First-principles data

tetragonal Al$_{2}$InP$_{3}$ (space group I$\bar{4}$m2, No. 119), -1% biaxial strain in the (001) plane | r2SCAN | strain normal to the (001) plane: 1.019 %
tetragonal Ag$_{2}$BaSe$_{4}$Si (space group I$\bar{4}$2m, No. 121), +0.5% biaxial strain in the (001) plane | HSE06 | strain normal to the (001) plane: -0.715 %
tetragonal As$_{3}$BGa$_{2}$ (space group I$\bar{4}$m2, No. 119), +3% biaxial strain in the (001) plane | r2SCAN | strain normal to the (001) plane: -2.148 %
tetragonal Al$_{2}$O$_{6}$Sr$_{3}$ (space group I4/mmm, No. 139), +1.6% biaxial strain in the (001) plane | r2SCAN | strain normal to the (001) plane: -0.813 %
Fe4HfSi3 (space group P4/mmm), -3% biaxial strain in the (001) plane | r2SCAN | strain normal to the (001) plane: 2.660 %
tetragonal BaF$_{5}$Y (space group P4/mmm, No. 123), -1.5% biaxial strain in the (001) plane | r2SCAN | strain normal to the (001) plane: 1.337 %
In2GeTe (space group I-42d), +0.8% biaxial strain in the (001) plane | r2SCAN | strain normal to the (001) plane: -0.848 %
Nb2Pd (space group I4/mcm), -2.4% biaxial strain in the (001) plane | r2SCAN | strain normal to the (001) plane: 1.883 %
WPtAg (space group P4/nmm), +1.2% biaxial strain in the (001) plane | r2SCAN | strain normal to the (001) plane: -1.171 %
Ca3SnSe4 (space group P4/mmm), -2.4% biaxial strain in the (001) plane | HSE06 | strain normal to the (001) plane: 0.793 %
chalcopyrite AgGaS$_{2}$ (space group I$\bar{4}$2d, No. 122), -4.5% biaxial strain in the (001) plane | r2SCAN | strain normal to the (001) plane: 6.563 %
tetragonal N$_{3}$YZr$_{2}$ (space group I4/mmm, No. 139), +1% biaxial strain in the (001) plane | r2SCAN | strain normal to the (001) plane: -0.447 %
tetragonal Al$_{4}$GaN$_{2}$P$_{3}$ (space group I$\bar{4}$m2, No. 119), -0.8% biaxial strain in the (001) plane | r2SCAN | strain normal to the (001) plane: 0.945 %
tetragonal RhTa$_{5}$ (space group P4/mmm, No. 123), +2% biaxial strain in the (001) plane | r2SCAN | strain normal to the (001) plane: -2.165 %
Cu2AlBS4 (space group I-4), +1.6% biaxial strain in the (001) plane | HSE06 | strain normal to the (001) plane: -1.763 %
TiGeO4 (space group I-4m2), -2% biaxial strain in the (001) plane | HSE06 | strain normal to the (001) plane: 2.441 %
MgGa2SiN4 (space group I-42m), +1.5% biaxial strain in the (001) plane | r2SCAN | strain normal to the (001) plane: -1.974 %
tetragonal Ba$_{2}$OP$_{2}$Sr$_{2}$ (space group I4/mmm, No. 139), +2% biaxial strain in the (001) plane | HSE06 | strain normal to the (001) plane: -1.018 %
tetragonal Fe$_{2}$MnNi (space group I4/mmm, No. 139), +1% biaxial strain in the (001) plane | PBEsol (remark: doubtful) | strain normal to the (001) plane: -0.974 %
tetragonal CsRbTe (space group P4/nmm, No. 129), -3% biaxial strain in the (001) plane | r2SCAN | strain normal to the (001) plane: 2.743 %
tetragonal CsLiMnTe$_{2}$ (space group I$\bar{4}$m2, No. 119), -1.6% biaxial strain in the (001) plane | HSE06 (remark: not the ground state) | strain normal to the (001) plane: 1.238 %
tetragonal AgAu$_{2}$In$_{2}$Sn (space group P$\bar{4}$m2, No. 115), -2.25% biaxial strain in the (001) plane | r2SCAN | strain normal to the (001) plane: 3.923 %
δ′-NTi$_{2}$, -1% biaxial strain in the (001) plane | r2SCAN | strain normal to the (001) plane: 0.583 %
PbGeTe4 (space group I422), +0.5% biaxial strain in the (001) plane | r2SCAN | strain normal to the (001) plane: -0.454 %
tetragonal AuPt$_{2}$Zn (space group I$\bar{4}$m2, No. 119), -1% biaxial strain in the (001) plane | r2SCAN | strain normal to the (001) plane: 1.534 %
tetragonal CaCo$_{2}$SbSi (space group I4mm, No. 107), -1.2% biaxial strain in the (001) plane | r2SCAN | strain normal to the (001) plane: 1.373 %
tetragonal zircon BiVO4 (space group I41/amd), -0.8% biaxial strain in the (001) plane | r2SCAN | strain normal to the (001) plane: 0.519 %
tetragonal AlBN$_{2}$ (space group P$\bar{4}$m2, No. 115), -1% biaxial strain in the (001) plane | r2SCAN | strain normal to the (001) plane: 0.614 %
Li2MnSnSe4 (space group I-4), -1.5% biaxial strain in the (001) plane | HSE06 | strain normal to the (001) plane: 1.801 %
tetragonal Mg$_{5}$O$_{6}$Zn (space group P4/mmm, No. 123), +2% biaxial strain in the (001) plane | r2SCAN | strain normal to the (001) plane: -1.320 %
tetragonal CsH$_{2}$NaPd (space group I4mm, No. 107), -1.5% biaxial strain in the (001) plane | r2SCAN | strain normal to the (001) plane: 0.602 %
trirutile-type MgO$_{6}$Ta$_{2}$, +3% biaxial strain in the (001) plane | r2SCAN | strain normal to the (001) plane: -1.564 %